Within r2SCAN, La₂AuGe₃ (P6̄m2, hexagonal) is found to have a magnetic moment per atom of 0.0 Bohr magnetons per atom.
Dy₄VMn₃BeB₁₅ (Pm, monoclinic) was studied in r2SCAN (remark: 4f moments left out), where its magnetic moment per atom equals 0.0 Bohr magnetons per atom.